hydroxylated monoclinic HfO$_{2}$(001) (7.6 bridging OH per nm²) with adsorbed HCOOH, non-dissociative adsorption, θ = 0.95 nm⁻² by r²SCAN+rVV10 (remark: not checked against measurements; at best metastable, as a reacted form is lower in r2SCAN+rVV10) → adsorption energy, negative when adsorption is favourable -1.29 eV
a-GaZnO (Ga:Zn = 1:1), Ga atom (neighbours O at 1.84, 1.85 and 1.93 Å; H at 1.71 Å; nearest metal Ga at 2.86 Å; 1.71 Å from the defect) at an O vacancy holding two H (charge +2; as one H on metal and a hydroxyl; the missing O was bonded to 2 Ga and 1 Zn; nearest metals Ga at 1.9 Å, Ga at 1.9 Å, Ga at 3.5 Å, Zn at 3.8 Å and Ga at 3.8 Å) by LAK ΔSCF on r²SCAN geometries (remark: not checked against measurements; a learned potential made the glass; includes a lasting rearrangement of the glass; without the cell's charged background, about 0.2 eV higher per unit of positive charge) → gallium 2p core-level binding energy minus its mean value in the film without defects 0.68 eV
wurtzite GaN, Ga-site Cd adjacent to Ga-site Mn, charge +1, spin 1, about Cs symmetry, nucleus: Ga with 4 N at 1.88 to 2.05 Å, 3.26 Å from the atom with the most spin, mean of 2 alike by DD-PBE0 on HSE06 geometries (remark: the isotropic part lacks core polarization) → A$_{iso}$(⁶⁹Ga) 22.8 MHz, axial hyperfine coupling constant b of ⁶⁹Ga (with A∥ = a + 2b) 1.69 MHz
monoclinic ZrO$_{2}$ [P2$_{1}$/c], Zr-site Ca adjacent to Zr-site Si, lowest-energy configuration for each charge state by DFT-r2SCAN (remark: not checked against measurements) → lowest eigenvalue of the elastic dipole tensor in charge state -2, with the Fermi level at the VBM (positive for lattice expansion) -6.4 eV, intermediate principal value of the elastic dipole tensor (positive = expansive) for charge state -2, Fermi level at the VBM 11.0 eV, highest principal component of the elastic dipole tensor, P$_{max}$ (charge state -2, Fermi level at the valence band maximum, positive for expansion of the host) 19.4 eV